When SnPt$_{2}$Y$_{2}$(100) (P4/mbm, No. 127) (11.4 Å thick film) is calculated with r²SCAN (remark: doubtful), the density of states within about 0.2 eV of the Fermi level is 0.444 states/eV per atom.
When AlGa$_{3}$Ca$_{2}$(010) (Cm, No. 8) (4.5 Å thick film) is calculated with r²SCAN (remark: doubtful), the density of states within about 0.2 eV of the Fermi level is 0.814 states/eV per atom.
We ran HSE06 on V$_{2}$CGe (R3m, No. 160) and found that its density of states within about 0.2 eV of the Fermi level is 0.451 states/eV per atom and its mean Fermi velocity is 3.114 10⁵ m/s.
When a (110)-oriented slab of Hf$_{3}$SiN (thickness t ≈ 10 Å (ordered-cell indices)) is calculated with PBEsol, the density of states within about 0.2 eV of the Fermi level is 0.702 states/eV per atom.
When AgCaBa$_{4}$(110) (P4/mmm, No. 123) (8.7 Å thick film) is calculated with r2SCAN+SOC, the density of states within about 0.2 eV of the Fermi level is 1.384 states/eV per atom.
When PbYbLi (P-6m2, No. 187) is calculated with SOGGA, the density of states within about 0.2 eV of the Fermi level is 0.371 states/eV per atom.
When the (100) surface of TiVC (I-4m2) (8.2 Å film) is calculated with rMS-RPBEl, the density of states within about 0.2 eV of the Fermi level is 0.656 states/eV per atom.
When the (001) surface of Zr2IrP (P21/m) (21.2 Å film) is calculated with HSE06, the density of states within about 0.2 eV of the Fermi level is 0.416 states/eV per atom.
When InZn$_{2}$Mg$_{3}$ (P4/mmm, No. 123) is calculated with r2SCAN+SOC, the density of states within about 0.2 eV of the Fermi level is 0.320 states/eV per atom.
When the (100) surface of HfTi4MoN6 (C2/m) (9.1 Å film) is calculated with r2SCAN+rVV10, the density of states within about 0.2 eV of the Fermi level is 0.348 states/eV per atom.
When a sheet of RhNi3Se8 (P-3m1) (2 layers) is calculated with r2SCAN+rVV10, the density of states within about 0.2 eV of the Fermi level is 0.300 states/eV per atom.
When Nb$_{2}$Ti$_{3}$(001) (I4/mmm, No. 139) (7.3 Å thick film) is calculated with WC, the density of states within about 0.2 eV of the Fermi level is 2.098 states/eV per atom.
When FeBaP (P4/nmm, No. 129) is calculated with PBEsol, the density of states within about 0.2 eV of the Fermi level is 0.808 states/eV per atom.
When Ta$_{2}$Ti(110) (I4/mmm, No. 139) (13.9 Å thick film) is calculated with r²SCAN, the density of states within about 0.2 eV of the Fermi level is 1.496 states/eV per atom.
We ran r²SCAN on Ni$_{3}$Mg$_{2}$As(10-10) (P6$_{3}$/mmc, No. 194) (8.6 Å thick film) and found that its density of states within about 0.2 eV of the Fermi level is 0.593 states/eV per atom.
When Cu$_{4}$Ag$_{3}$(010) (Cm, No. 8) (5.5 Å thick film) is calculated with PBEsol, the density of states within about 0.2 eV of the Fermi level is 0.400 states/eV per atom.
When CsCl-type HgCa(110) (10.5 Å thick film) is calculated with PBEsol, the density of states within about 0.2 eV of the Fermi level is 0.706 states/eV per atom.
When the (100) surface of Au3Sn4 (C2/m) (7.5 Å film) is calculated with WC, the density of states within about 0.2 eV of the Fermi level is 0.511 states/eV per atom.
When InRh$_{2}$Np$_{2}$ (P4/mbm, No. 127) is calculated with PBEsol+SOC, the density of states within about 0.2 eV of the Fermi level is 2.240 states/eV per atom, the largest spin moment on one atom is 2.809 μB and the largest orbital moment on one atom, in size is 2.688 μB.
We ran MVS on BiAgMg(110) (F-43m, No. 216) (21.1 Å thick film) and found that its density of states within about 0.2 eV of the Fermi level is 0.130 states/eV per atom.
When a (100)-oriented slab of Pd$_{2}$PtHf (~10 Å slab cut parallel to the {110} planes of the tetragonal parent structure) is calculated with PBEsol, the density of states within about 0.2 eV of the Fermi level is 0.388 states/eV per atom.
When CoRu$_{3}$WSi$_{5}$(110) (P4mm, No. 99) (6.2 Å thick film) is calculated with r2SCAN+rVV10, the density of states within about 0.2 eV of the Fermi level is 0.572 states/eV per atom.
When the (010) surface of GdFeC2 (Amm2) (13.5 Å film) is calculated with r²SCAN, the density of states within about 0.2 eV of the Fermi level is 0.408 states/eV per atom, the spin polarisation near the Fermi level is -9.93 % and the largest spin moment on one atom is 7.008 μB.
We ran PBEsol on Mo$_{3}$Nb$_{2}$(10-11) (R-3m, No. 166) (11.2 Å thick film) and found that its density of states within about 0.2 eV of the Fermi level is 0.833 states/eV per atom.
When GaAu$_{5}$Sc$_{6}$(010) (Cmmm, No. 65) (21.4 Å thick film) is calculated with r²SCAN (remark: doubtful), the density of states within about 0.2 eV of the Fermi level is 0.611 states/eV per atom.
When AgGeSeS$_{2}$ (C2/m, No. 12) is calculated with rVV10, the density of states within about 0.2 eV of the Fermi level is 0.567 states/eV per atom, the shear modulus (Hill average) is 11.82 GPa, the Young's modulus (Hill average) is 31.33 GPa and the Poisson's ratio (Hill average) is 0.325.
We ran HISS on Zn$_{3}$NiZr$_{4}$(110) (P4/mmm, No. 123) (4.6 Å thick film) and found that its density of states within about 0.2 eV of the Fermi level is 0.600 states/eV per atom.
When Ga$_{2}$MoTi$_{3}$ (Cmmm, No. 65) is calculated with TM, the density of states within about 0.2 eV of the Fermi level is 0.397 states/eV per atom.
We ran HSE06 on MgPtAgGa (F-43m) and found that its density of states within about 0.2 eV of the Fermi level is 0.252 states/eV per atom and its mean Fermi velocity is 13.08 10⁵ m/s.
We ran WC on a two-dimensional structure of SnZrSe$_{4}$ (C2/m, No. 12) (N = 2 layers) and found that its density of states within about 0.2 eV of the Fermi level is 0.265 states/eV per atom.
When RuMnCaSi$_{2}$(100) (I-4m2, No. 119) (6.0 Å thick film) is calculated with BEEF-vdW, the density of states within about 0.2 eV of the Fermi level is 0.636 states/eV per atom and the largest spin moment on one atom is 3.346 μB.
We ran rVV10 on Cu$_{2}$Sb$_{2}$S$_{5}$ (C2/m, No. 12) and found that its density of states within about 0.2 eV of the Fermi level is 0.612 states/eV per atom, its shear modulus (Hill average) is 11.08 GPa, its Young's modulus (Hill average) is 30.20 GPa and its Poisson's ratio (Hill average) is 0.363.